{"formula": "PtAu", "sg": "No. 59", "xc": "hybrid DFT (HSE06)", "remark": "doubtful: it includes the strain energy of another functional's geometry", "energy relative to the CuPt-type phase [meV/atom]": 35.14}